Q: What does r2SCAN+rVV10 give for a neutral Si atom on Ge's site in clean Ge(111)-(2×2) with adatoms (1.66 nm² surface cell)?
A: The mean length of the Si atom's bonds to the host (in an adatom's place) is 2.52 Å, the mean length of the Si atom's bonds to the host (in the top atomic layer (a site that bears an adatom)) is 2.48 Å, the mean length of the Si atom's bonds to the host (in the top atomic layer (a threefold site)) is 2.42 Å, the d_mean of the Si–host bonds, Si in the 2nd atomic layer is 2.44 Å, the mean distance from Si in the third atomic layer to its bonded host neighbours is 2.38 Å and the mean Si-host bond distance (Si in the 6th atomic layer) is 2.40 Å.

Task: estimate the r2SCAN+rVV10 result for a neutral Si atom on Ga's site in GaAs (001) (clean, c(4x4) alpha phase) (1.28 nm² surface cell) (remark: the reference has a trapped carrier, so it depends on that one's depth).
Answer: mean Si–host bond length with Si in the top atomic layer 2.40 Å, mean distance from Si in the third atomic layer to its bonded host neighbours 2.39 Å, mean length of the Si atom's bonds to the host (in the fifth atomic layer) 2.38 Å, mean length of the Si atom's bonds to the host (in the seventh atomic layer) 2.38 Å and mean length of the Si atom's bonds to the host (in the ninth atomic layer) 2.39 Å